Computed values

glaserite-type LuRb3P2O8, neutral Rb vacancy (7-fold site), 42-atom cell, from the pure elements by r²SCAN-L (remark: doubtful: it includes the strain energy of another functional's geometry) -> formation energy 4.33 eV
Co$_{4}$Si$_{5}$ [P2$_{1}$/m], Ru atom occupying a Co lattice site (RuCo) (site 1 of 4), 1 in 16 by r²SCAN -> density of states within about 0.4 eV of the Fermi level 0.347 states/eV per atom
Ru3Pd2Ni3Ge8 [Pm], neutral Ge-on-Ni antisite (site 2 of 3), 32-atom cell by LDA -> density of states within about 0.4 eV of the Fermi level 0.396 states/eV per atom
wolframite-type ScNbO4 [P2/c], Ca substituting for Sc, 1 in 4 by r²SCAN+D3(BJ) -> substitution energy 4.26 eV
RhPt$_{5}$ [Cmmm] by HSE12 -> calculated band gap 0.00 eV
La$_{4}$AgGa [P4/mcc], Ca atom occupying a La lattice site (CaLa), 1 in 16 by r²SCAN+SOC -> density of states within about 0.4 eV of the Fermi level 1.171 states/eV per atom
MgTaGe [P4/nmm], (001) surface, 14.0 Å film by GGA-PBEsol -> work function 3.98 eV
Ta$_{2}$AgF$_{12}$ [P-1], isolated sheet, 2 layers by r²SCAN+SOC -> work function 8.84 eV
Mg$_{2}$Sc$_{2}$CoPd$_{7}$Ga$_{4}$ [C2], middle pair by GGA-PBEsol -> density of states within about 0.4 eV of the Fermi level 0.516 states/eV per atom, spin polarisation near the Fermi level -1.03 %, net spin moment of the cell 0.382 μB, largest spin moment on one atom 0.190 μB, interaction energy of the pair (negative for attraction) 0.001 eV
ordered Mo$_{0.25}$W$_{0.75}$Te$_{2}$ [Imm2], Bi atom occupying a Te lattice site (BiTe) (site 2 of 4), 6.25% Bi by r²SCAN+rVV10 -> lattice constant a 3.548 Å, lattice constant b 28.62 Å, lattice constant c 6.121 Å, mean distance from the doped site to its 3 nearest neighbours 2.860 Å, change in volume per atom 0.299 %
PdPtGe(100) [P4/nmm], 9.6 Å film by r²SCAN+SOC -> work function 4.90 eV
Mn$_{3}$FeSi$_{4}$ [R3], Ru atom occupying a Fe lattice site (RuFe), 1 in 4 by LDA -> density of states within about 0.4 eV of the Fermi level 0.930 states/eV per atom, spin polarisation near the Fermi level -9.55 %, net spin moment of the cell 6.861 μB, largest spin moment on one atom 0.600 μB
PdAuAgIn [I-4m2], Pt atom occupying a Pd lattice site (PtPd), 1 in 8 by HSE -> density of states within about 0.4 eV of the Fermi level 0.295 states/eV per atom
Mg$_{2}$Ag$_{4}$Ga$_{2}$OF$_{13}$ [Pm], middle pair by HSE -> calculated widest gap near the Fermi level 1.519 eV, calculated gap between filled and empty levels 1.478 eV, net spin moment of the cell 2 μB, largest spin moment on one atom 0.529 μB, interaction energy of the pair (negative for attraction) -0.117 eV
La$_{2}$RuPd(110) [Fm-3m], 5.0 Å film by optB88-vdW (remark: doubtful: it includes the strain energy of another functional's geometry) -> surface energy 0.96 J/m2
Ti$_{2}$TaSi$_{5}$Ge [P1] by HSE -> density of states within about 0.4 eV of the Fermi level 0.241 states/eV per atom, energy of mixing from Ti2TaGe6 and Ti2TaSi6 in the C222 structure 9.207 meV/atom
Rb5NaO2Te [P4/mmm], Cl substituting for Te, 1 in 4 by HSE -> substitution energy -0.48 eV
Y5Si3 [P63/mcm], Pt substituting for Si, 1 in 12 by HSEsol -> density of states within about 0.4 eV of the Fermi level 0.489 states/eV per atom
Ir$_{6}$Al$_{2}$B(111) [Fm-3m], 9.1 Å film by HSE -> work function 5.30 eV
MgZr2Au3, (101) film, about 12 Å thick ({301} on the underlying tetragonal axes), with Cu for the outermost Au by vdW-DF-C09 -> density of states within about 0.2 eV of the Fermi level 0.798 states/eV per atom
ordered Mg$_{0.5}$Zn$_{0.5}$Sc(110) [P4mm], 8.9 Å film by r²SCAN-L -> work function 3.27 eV
MgYGaS4 [Imma] by M06 -> calculated widest gap near the Fermi level 2.199 eV, calculated gap between filled and empty levels 2.199 eV
PdIn [Pm-3m], Ta atom occupying an In lattice site (TaIn), 1 in 16 by HSE -> substitution energy 1.59 eV
CuZnBi [F-43m], Te atom occupying a Bi lattice site (TeBi), 6.25% Te by r²SCAN (remark: doubtful) -> density of states within about 0.4 eV of the Fermi level 0.309 states/eV per atom